With dielectric-dependent range-separated hybrid r²SCAN, we obtain for a vacancy of W beside an adatom of H in free-standing monolayer 2H-WSe$_{2}$ a ground-state charge for electron chemical potential at midgap of 0.00 e, a highest stable charge state of 1 e and a lower end of the range of stable charges of -2 e.
With dielectric-dependent range-separated hybrid r²SCAN, we obtain for C on B's site beside C on N's site in free-standing monolayer h-BN a ground-state charge for electron chemical potential at midgap of 0.00 e, a highest stable charge state of 1 e and a lower end of the range of stable charges of -1 e.
Calculations on an adsorbed oxygen atom on freestanding single-layer MoS$_{2}$ (2H phase) under a biaxial tensile strain of 4% with r²SCAN+rVV10 yield a ground-state charge for electron chemical potential at midgap of 0.00 e.
With rev-vdW-DF2, we obtain for substitutional defect Cl_Se in an unsupported 2H-MoSe$_{2}$ sheet one monolayer thick a ground-state charge for electron chemical potential at midgap of 1 e.
With r²SCAN+rVV10, we obtain for Cr_Zr defect in a free-standing 1T-ZrS$_{2}$ monolayer a ground-state charge for electron chemical potential at midgap of -1 e.
With HSE06, we obtain for Ag on Pd's site in free-standing monolayer PdSe2 (pentagonal) a ground-state charge for electron chemical potential at midgap of 0.00 e, a highest stable charge state of 1 e and a lower end of the range of stable charges of -1 e.
With rev-vdW-DF2, we obtain for Nb_Ti point defect in suspended monolayer TiS$_{3}$ a ground-state charge for electron chemical potential at midgap of 0.00 e.
Calculations on an adatom of Au on free-standing monolayer 2H-MoTe2 with r²SCAN+rVV10 (remark: a further charge may be stable) yield a ground-state charge for electron chemical potential at midgap of 0.00 e.
Calculations on substitutional Re on the Mo site of freestanding single-layer Janus MoSSe (2H phase) with dielectric-dependent range-separated hybrid r²SCAN yield a ground-state charge for electron chemical potential at midgap of 1 e, a highest stable charge state of 1 e and a lower end of the range of stable charges of -1 e.
Calculations on substitutional C at the S site in a freestanding 2H-WS$_{2}$ monolayer under a tensile biaxial strain of 4% with HSE06 yield a ground-state charge for electron chemical potential at midgap of 0.00 e, a highest stable charge state of 0.00 e and a lower end of the range of stable charges of -1 e.
Calculations on an adatom of Sb on free-standing monolayer InSe with rev-vdW-DF2 yield a ground-state charge for electron chemical potential at midgap of 1 e.
With rev-vdW-DF2, we obtain for NH group replacing one S atom in a suspended 1T-SnS$_{2}$ monolayer a ground-state charge for electron chemical potential at midgap of 0.00 e.
With rev-vdW-DF2, we obtain for substitutional W on the S site of freestanding single-layer Janus WSSe (2H phase) a ground-state charge for electron chemical potential at midgap of 0.00 e.
Calculations on a vacancy of N in free-standing monolayer ZrNCl (β) with HSE06 (remark: a further charge may be stable) yield a ground-state charge for electron chemical potential at midgap of 1 e, a highest stable charge state of 2 e and a lower end of the range of stable charges of 0.00 e.
With rev-vdW-DF2, we obtain for OH on P's site in free-standing monolayer phosphorene a ground-state charge for electron chemical potential at midgap of 0.00 e.
With dielectric-dependent range-separated hybrid r²SCAN, we obtain for a vacancy of S beside a vacancy of S in free-standing monolayer PdS2 (pentagonal) a ground-state charge for electron chemical potential at midgap of 0.00 e, a highest stable charge state of 1 e and a lower end of the range of stable charges of -1 e.